DFT results

Q: What does GGA-PBEsol give for Rb4CsI5 [R-3m]?
A: The ΔE_f is -1.7 eV/atom.

Q: What does GGA-PBEsol give for Pd3TiSr2As4 [P-4m2]?
A: The ΔE_f is -0.9 eV/atom.

Q: What does rVV10 give for GaAlTe2 [Cm] (remark: doubtful: it relaxed to a cell whose proportions differ from the given one's by over 8%)?
A: The ΔE_f is -0.4 eV/atom.

Task: estimate the GAM result for NiPt2Ag2Fe5 [Pmm2] (remark: doubtful: it includes the strain energy of another functional's geometry).
Answer: ΔE_f 0.1 eV/atom